First-principles data

Q: What does transition-state theory on r²SCAN+rVV10 give for the reaction Al-O + NH3 → Al-NH2 + H-O of one molecule with one Al-O bond in LaAlO3 glass (at one 1.78 Å bond picked for a low transition state and for a low product, with the attacked Al bonded to 4 O, and the leaving O to 3 Al and 1 La at angles of 91°, 92° and 175° to the bond) (remark: not checked against measurements; a learned potential made the glass; other bonds change too; may be several orders of magnitude too high; the search is unsure in glasses with a metal; no tunnelling or back reaction)?
A: The log10 of the rate constant in s⁻¹ (once the molecule is beside the bond, 25 °C) is 0.2 and the log10 of the rate per bond in s⁻¹ (in equilibrium with the gas at 1 bar, 25 °C) is 0.2.

Task: estimate the PBE0-D3(BJ)//ωB97X-D3(BJ) result for the product complex of the gas-phase ligand exchange ZrCl4 + GeH4 → ZrHCl3 + GeH3Cl (singlet) (remark: not checked against measurements).
Answer: enthalpy at 298 K relative to the separated reactants 102.0 kJ/mol

Q: What does DFT (r2SCAN) give for an O atom (bonded to 1 Ga and 2 Zn; 3.62 Å from the defect) at interstitial H (charge -1; as a hydroxyl; nearest metals Zn at 2.3 Å, Zn at 2.4 Å, Zn at 2.6 Å, Ga at 2.6 Å and Zn at 2.6 Å) in amorphous Ga-Zn oxide (Ga:Zn = 1:5) (remark: such values missed their lab check; a learned potential made the glass; metals trap two of the electrons, and in HSE06 such forms are almost never as stable as charge +1; includes a lasting rearrangement of the glass; the sign means little, as η is near 1)?
A: The quadrupole coupling C_Q of ¹⁷O is -4.62 MHz and the field-gradient asymmetry η is 0.98.

Task: estimate the r²SCAN ΔSCF result for a pair made of an interstitial H atom and a B-on-N antisite (H_i–B_N) in h-boron nitride (P6_3/mmc) (at the measured lattice, charge +1, atom: N with 3 B at 1.40 to 1.48 Å, 2.2 Å from the defect) (remark: such values missed their lab check).
Answer: core-level N 1s binding-energy shift (relative to the perfect crystal) 1.34 eV, initial-state part of the N 1s shift (relative to the perfect crystal) 1.59 eV and final-state (screening) part of the N 1s shift (relative to the perfect crystal) -0.25 eV

Task: estimate the DFT (r2SCAN) result for a pair made of a Ge vacancy and B substituting for Ge (V_Ge–B_Ge) in zincblende Si0.5Ge0.5 (ordered alloy, total magnetic moment 1 μB for q = 0 and 0 μB for q = -1) (remark: the same atoms are lower as another defect; the spin is unsure; a lower electronic state was found; other motions may carry the capture; the carrier changes its orbital on the way; from an extrapolated curve; such barriers missed their lab check, and real ones can be far lower).
Answer: Marcus capture barrier (electron capture at charge 0) 0.11 eV

Q: What does r²SCAN+rVV10 give for atomic N adsorbed on fluorinated monoclinic ZrO2(001), with 7.5 bridging F per nm² (coverage 0.93 per nm²) (remark: not checked against measurements; a bond of the surface opens)?
A: The adsorption energy (negative if bound) is -1.65 eV and the adsorption energy (against half a free N2 molecule) is 3.14 eV.

Q: What does hybrid DFT (HSE06) give for a pair made of Zr substituting for Si and Hf substituting for Si (Zr_Si–Hf_Si) in quartz (silica) (P3_221) (charge -1, spin 1/2, about C1 symmetry, nucleus: O with 1 Si at 1.59 Å and 1 Hf at 1.95 Å, 4.65 Å from the atom with the most spin) (remark: a lower, rearranged state exists)?
A: The net p spin on the atom (in its PAW sphere) is 0.012 electrons.

Task: estimate the HSE06 ΔSCF on r²SCAN+rVV10 geometries result for a Zn atom (in C2H5Zn; bonded to C, and to 2 O of the surface) of the adsorbed product of the step O-H* + ZnEt2 → O-ZnEt* + C2H6 on amorphous HfO2 with 6.7 OH per nm² (coverage 0.84 per nm²) (remark: not checked against measurements; one small patch, and a learned potential made the glass; the product may have lower forms).
Answer: core-level Zn 2p3/2 binding-energy shift (relative to Zn bonded to 2 C in gaseous ZnEt2) -1.87 eV

Q: What does DFT (r2SCAN) give for an O atom (bonded to 3 In and 1 Zn; 2.82 Å from the defect) at an O vacancy holding two H (charge 0; as two H on metals; the missing O was bonded to 3 In; nearest metals In at 1.9 Å, In at 2.3 Å, In at 2.4 Å, Zn at 3.2 Å and Zn at 3.3 Å) in amorphous In-Zn oxide (In:Zn = 1:1) (remark: not checked against measurements; a learned potential made the glass; includes a lasting rearrangement of the glass; with the core hole its sign may differ)?
A: The initial-state O 1s binding-energy shift (relative to its element's mean in the defect-free film) is -0.07 eV and the initial-state O 1s binding-energy shift (relative to the same atom without the defect) is -0.38 eV.

Q: What does PBEsol on r²SCAN geometries give for vacancy-assisted Na migration in ruthenium monosilicide (RuSi) (Pm-3m) (substitutional on the Ru site, paired with a Ru vacancy, chemical potentials limited by the elemental phases or spontaneous vacancy formation, competing compounds neglected) (remark: the same calculation in r2SCAN missed its lab check; an upper bound; sensitive to the numerical settings; diffusion in real samples may be far faster)?
A: The activation energy of diffusion with equilibrium vacancies (Ru-rich) is 5.00 eV and the activation energy of diffusion with equilibrium vacancies (Si-rich) is 4.08 eV.

Q: What does PBEsol on HSE06 geometries give for Ta on Ga's site in zinc-blende GaAs (F-43m) (charge 0, spin 1, about Td symmetry)?
A: The net spin on all the As atoms is 0.34 electrons, the net spin on all the Ga atoms is 0.34 electrons and the net spin on all the Ta atoms is 1.32 electrons.

Task: estimate the LAK on r²SCAN geometries result for an In atom (bonded to 6 O at 2.05 to 2.60 Å) in amorphous 2:1:1 indium-gallium-zinc oxide (defect-free, melt-quenched sample 8) (remark: such values missed their lab check, which had only other elements; a learned potential made the glass).
Answer: quadrupole coupling C_Q of ¹¹⁵In -202 MHz

Q: What does PBEsol + non-self-consistent spin-orbit coupling give for a freestanding (111) thin film (t = 1.13 nm) of platinum (Pt) (Fm-3m) (slab of 5 atomic layers, ordered F adlayer (7.5 atoms/nm²) on the top surface)?
A: The density of states at the Fermi level (per atom of the conductor) is 1.81 states/(eV atom).

Q: What does hybrid DFT (HSE06) give for Cd substituting for Al (Cd_Al) in ordered In0.25Al0.75As (P-43m) (ordered alloy)?
A: The distance from the Cd atom to its nearest neighbour, As (charge 0) is 2.58 Å, the displacement of the Cd atom from the lattice site (charge 0) is 0.07 Å, the distance from the Cd atom to its nearest neighbour, As (charge -1) is 2.60 Å and the displacement of the Cd atom from the lattice site (charge -1) is 0.01 Å.

Task: estimate the LAK on r²SCAN geometries result for a Ga atom (bonded to 5 O; 3.90 Å from the defect) at an O vacancy with one H 2.7 Å away (charge -1; as H on metal; the missing O was bonded to 3 In; the metals nearest to the vacant site are Ga at 1.6 Å, In at 2.1 Å, In at 2.1 Å, In at 2.2 Å and In at 3.9 Å) in amorphous 10:1:1 indium-gallium-zinc oxide (remark: such values missed their lab check; a learned potential made the glass; it may ionize in a larger cell; metals trap two of the electrons, and in HSE06 such forms are almost never as stable as charge +1).
Answer: quadrupole coupling C_Q of ⁷¹Ga -23.0 MHz

Q: What does hybrid DFT (HSE06) give for Cl substituting for C (Cl_C) in 3C-silicon carbide (N↑ − N↓ equivalent to 1 μB at q = +2 and 0 μB at q = +1)?
A: The mass-weighted displacement ΔQ between the charge states (+2/+1) is 0.27 amu^½ Å and the largest displacement of an atom between the charge states (+2/+1) is 0.02 Å.